Simulation summary

[DFT (r2SCAN)] Zn2PtAg (#123): computed bandgap = 0.00 eV
[evGW@r2SCAN] ordered Sc0.25In0.25Al0.5N (#12), ε_biax = +1.6% in the (100) plane: computed bandgap = 3.65 eV
[TM] InAl2SbAs2 (#156): computed bandgap = 0.62 eV
[SOGGA11-X] Ba2InO3Br (#129): computed bandgap = 5.27 eV
[rev-vdW-DF2] Ta8MnMo (#2), at 5 GPa: computed bandgap = 0.00 eV
[DFT (r2SCAN)] TiNbNi2Zn2 (#164), at 5 GPa: computed bandgap = 0.00 eV
[hybrid DFT (HSE06)] Sc3TiIn4 (#139), fixed LuSc3In4 cell: computed bandgap = 0.00 eV
[hybrid DFT (HSE06)] AuRh (#187): computed bandgap = 0.00 eV
[hybrid DFT (HSE06)] CaMg3 (Fm-3m): computed bandgap = 0.00 eV
[LDA (VWN)] VCo3Al2 (P4/mmm), -1.2% uniaxial strain along [001]: computed bandgap = 0.00 eV
[PBEsol+DMFT] V2S3 (R-3c): computed bandgap = 0.00 eV
[DD-r2SCANH] ZnGeN2 (#166), ε_biax = +1% in the (10-10) plane: computed bandgap = 1.91 eV [observed: unstrained ZnGeN2 (Pna21): band gap = 3.2 eV]
[DFT (r2SCAN)] A15 Cr3Si, ε_biax = -2.4% in the (001) plane: computed bandgap = 0.00 eV [observed: unstrained Cr3Si (A15, Pm-3n): band gap = 0 eV (metallic, no gap)]
[hybrid DFT (HSE06)] Hg4Zn2S3Se3 (P3m1): computed bandgap = 0.44 eV
[rVV10] epsilon-MoO3, ε_biax = +3% in the (001) plane: computed bandgap = 2.22 eV [observed: unstrained MoO3 (Pnma): band gap = 2.9 eV]
[HISS] K4SeSO6 (P3m1), -3% biaxial strain in the (0001) plane: computed bandgap = 6.48 eV